Simulation summary

* praseodymium-doped Hf0.5Zr0.5O2 in the polar Pca2_1 phase, Pr on 12.5% of cation sites with compensating V_O on 3.12% of O sites, at zero stress, single quasirandom Hf14Zr14Pr4O62 supercell without domain walls, tensor axes: 1 long axis, 3 along P (P = 0 in fluorite): r2SCAN+rVV10 frozen-ion piezoelectric stress coefficient e33 0.51 C m⁻², e33^int -1.60 C m⁻², elastic stiffness coefficient C33, clamped-ion contribution 410 GPa
* HfO2:Sc,H (antipolar Pbca, Sc = 6.25% of cations, H = 3.12% of anions), cell and ions relaxed to zero stress, single Hf30Sc2O62H2 SQS cell: r2SCAN (remark: not checked against measurements) E − E_Pca2_1 -14.2 meV per formula unit